Simulation summary

Compound	Symmetry	System	Theory	Lowest optical-branch frequency at the BZ center (negative for an imaginary mode) [cm^-1]
V2Mn	I4/mmm	-1% biaxial strain in the (110) plane	PET-OMat-S (machine-learned potential)	223.3